Calculated properties

When an antimony substitutional on hafnium (Sb_{Hf}) in zircon-type hafnium(IV) silicate (total magnetic moment 1 μB for q = -4 and 0 μB for q = -5) is calculated with DFT-r2SCAN (remark: one charge is never the lowest (negative U); it has rearranged away from the named sites; an unsure charge correction), the mass-weighted lattice relaxation ΔQ between the -4 and -5 charge states is 3.15 amu^½ Å and the maximum atomic displacement between charge states -4 and -5 is 0.21 Å.

When Hf on Al's site next to interstitial H in wurtzite AlN (space group P63mc) (charge +1, spin 1/2, about Cs symmetry, nucleus: Al with 4 N at 1.88 to 1.90 Å, 4.06 Å from the atom with the most spin) is calculated with PBEsol on HSE06 geometries (remark: this charge is never the stable one), the e²qQ/h of ²⁷Al is 3.15 MHz and the Voronoi atomic spin population ρ is 0.010 electrons.

When an O atom (bonded to 1 In and 2 Ga at 1.88 to 2.26 Å) in amorphous In-Ga mixed oxide with a molar In-to-Ga ratio of 1:2 (non-defective cell, melt-quench realization 7) is calculated with DFT-r2SCAN (remark: such values missed their lab check; a learned potential made the glass; the sign means little, as η is near 1), the nuclear quadrupole coupling constant C_Q of ¹⁷O is -4.34 MHz and the ηQ is 0.90.

When a free-standing (001) film of 6 cation layers cut from polar orthorhombic (Pca21) ZrO2 (polar axis c, 1×2 cell, with 2 × (OH⁻ added on the positive face and H⁺ added on the negative face), doped with 2 Nd for Zr and 1 O vacancy per 53 Å² cell, dopants in the outermost cation layer at the polarization's negative face) is calculated with r2SCAN+rVV10 (remark: not checked against measurements; sensitive to the arrangement of H), the doping-induced change in the vacuum level difference (positive polar surface minus negative polar surface) is -0.18 eV.